First-principles data

Within PBE0-D3(BJ)/SMD//B3LYP-D4 with no outer waters, the aqueous equilibrium [TiO(H2O)5]²⁺ + C2H5NO2 ⇌ [TiO(C2H5NO2)(H2O)4]²⁺ + H2O (ligand, in any protonation state: glycinate) (remark: not checked against measurements, and ωB97M-V/SMD's mean absolute error on binding constants is 8.1 log units) is found to have a decimal logarithm of the equilibrium constant K at 25 °C of 5.0.
the conversion of [B(OH)3] to [B(H2PO4)(OH)2] in water with uptake of H3PO4 and release of H2O (ligand, in any protonation state: phosphate) was studied in LC-ωPBE-D3(BJ)/SMD//B3LYP-D4 with no outer waters (remark: not checked against measurements, and ωB97M-V/SMD's mean absolute error on binding constants is 8.1 log units), where its decimal logarithm of the equilibrium constant K at 25 °C equals -2.5.
Within DLPNO-CCSD(T)/CBS//B3LYP-D4 plus ωB97M-V/SMD solvation with no outer waters, the reaction [NbO(OH)4(H2O)]⁻ + H4SiO4 ⇌ [NbO(H3SiO4)(OH)3(H2O)]⁻ + H2O in aqueous solution (ligand, in any protonation state: silicate) (remark: not checked against measurements, and ωB97M-V/SMD's mean absolute error on binding constants is 8.1 log units) is found to have a decimal logarithm of the equilibrium constant K at 25 °C of 4.8.
Within ωB97M-V/SMD//B3LYP-D4 with 12 explicit outer waters, the aqueous equilibrium [NbOF3(H2O)2] + HF ⇌ [NbF4(OH)(H2O)] + H2O (remark: not checked against measurements, and ωB97M-V/SMD's mean absolute error on binding constants is 1.8 log units; a species often fell apart among outer waters) is found to have a decimal logarithm of the equilibrium constant K at 25 °C of -0.6 and a standard molar Gibbs energy of reaction at 25 °C of 3.2 kJ mol⁻¹.
Within PBE0-D3(BJ)/SMD//B3LYP-D4 with 12 explicit outer waters, the conversion of [TaO(OH)3(H2O)2] to [Ta(HPO4)(OH)3(H2O)2] in water with uptake of H3PO4 and release of H2O (ligand, in any protonation state: phosphate) (remark: not checked against measurements, and ωB97M-V/SMD's mean absolute error on binding constants is 1.8 log units) is found to have a decimal logarithm of the equilibrium constant K at 25 °C of 5.8.
the aqueous equilibrium [VO(OH)3] + H2O2 + H2O ⇌ [VO(O2)(OH)(H2O)3] (ligand, in any protonation state: peroxide) was studied in ωB97M-V/C-PCM//B3LYP-D4 with no outer waters (remark: not checked against measurements, and ωB97M-V/SMD's mean absolute error on binding constants is 8.1 log units), where its decimal logarithm of the equilibrium constant K at 25 °C equals -4.5.
[TiO(H2O)5]^2+ + HF <=> [TiF(OH)(H2O)4]^2+ + H2O (aqueous) was studied in ωB97M-V/C-PCM//B3LYP-D4 with no outer waters (remark: not checked against measurements, and ωB97M-V/SMD's mean absolute error on binding constants is 8.1 log units), where its decimal logarithm of the equilibrium constant K at 25 °C equals 3.5.
Within PBE0-D3(BJ)/SMD//B3LYP-D4 with 12 explicit outer waters, the reaction of [Zr(OH)2(H2O)6]²⁺ with NH2OH in water to give [Zr(NH2O)(OH)(H2O)5]²⁺ and 2 H2O (ligand, in any protonation state: hydroxylamine) (remark: not checked against measurements, and ωB97M-V/SMD's mean absolute error on binding constants is 1.8 log units) is found to have a decimal logarithm of the equilibrium constant K at 25 °C of 9.0.
the aqueous equilibrium [B(OH)4]⁻ + C2H2O4 ⇌ [B(C2O4)(OH)2]⁻ + 2 H2O (ligand, in any protonation state: oxalate) was studied in PBE0-D3(BJ)/SMD//B3LYP-D4 with no outer waters (remark: not checked against measurements, and ωB97M-V/SMD's mean absolute error on binding constants is 8.1 log units), where its decimal logarithm of the equilibrium constant K at 25 °C equals 15.8.
the aqueous equilibrium [TeO(OH)5]⁻ + C3H4O4 ⇌ [Te(C3H2O4)(OH)5]⁻ + H2O (ligand, in any protonation state: malonate) was studied in ωB97M-V/SMD//B3LYP-D4 with 12 explicit outer waters plus a DLPNO-CCSD(T) correction found without them (remark: not checked against measurements, and ωB97M-V/SMD's mean absolute error on binding constants is 1.8 log units), where its decimal logarithm of the equilibrium constant K at 25 °C equals -1.2.
Within ωB97M-V/SMD//B3LYP-D4 with 12 explicit outer waters, the conversion of [Zr(OH)4(H2O)2] to [Zr(C6H5O7)(OH)(H2O)4] in water with uptake of C6H8O7 and release of H2O (ligand, in any protonation state: citrate) (remark: not checked against measurements, and ωB97M-V/SMD's mean absolute error on binding constants is 1.8 log units) is found to have a decimal logarithm of the equilibrium constant K at 25 °C of 12.6 and a standard molar Gibbs energy of reaction at 25 °C of -72.0 kJ mol⁻¹.
the reaction [MoO3(OH)]⁻ + H2O2 ⇌ [MoO2(O2)(OH)]⁻ + H2O in aqueous solution (ligand, in any protonation state: peroxide) was studied in r2SCAN-D4/SMD//B3LYP-D4 with 12 explicit outer waters (remark: not checked against measurements, and ωB97M-V/SMD's mean absolute error on binding constants is 1.8 log units), where its decimal logarithm of the equilibrium constant K at 25 °C equals 2.9.
the aqueous equilibrium [VO(O2)2(H2O)]⁻ + H2O2 ⇌ [VO(H2O2)(O2)2]⁻ + H2O (ligand, in any protonation state: peroxide) was studied in DLPNO-CCSD(T)/CBS//B3LYP-D4 plus ωB97M-V/SMD solvation with no outer waters (remark: not checked against measurements, and ωB97M-V/SMD's mean absolute error on binding constants is 8.1 log units), where its decimal logarithm of the equilibrium constant K at 25 °C equals -4.5.
Within ωB97M-V/SMD//B3LYP-D4 with no outer waters and a literature proton hydration energy, the aqueous equilibrium [HfCl3(OH)3]²⁻ + Cl⁻ + H⁺ ⇌ [HfCl4(OH)2]²⁻ + H2O (remark: not checked against measurements, and ωB97M-V/SMD's mean absolute error on binding constants is 8.1 log units) is found to have a decimal logarithm of the equilibrium constant K at 25 °C of 8.1 and a standard molar Gibbs energy of reaction at 25 °C of -46.0 kJ mol⁻¹.
Within PBE0-D3(BJ)/SMD//B3LYP-D4 with no outer waters, the conversion of [RuO(HO2)(O2)(OH)(H2O)] to [RuO(HO2)2(O2)(H2O)] in water with uptake of H2O2 and release of H2O (ligand, in any protonation state: peroxide) (remark: not checked against measurements, and ωB97M-V/SMD's mean absolute error on binding constants is 8.1 log units; a ligand is largely a radical, so the oxidation state is only formal) is found to have a decimal logarithm of the equilibrium constant K at 25 °C of 1.8.
ligand exchange between [TiO(OH)4]²⁻ and HF in water (yielding [TiOF(OH)3]²⁻ + H2O) was studied in PBE0-D3(BJ)/SMD//B3LYP-D4 with no outer waters (remark: not checked against measurements, and ωB97M-V/SMD's mean absolute error on binding constants is 8.1 log units), where its decimal logarithm of the equilibrium constant K at 25 °C equals 13.1.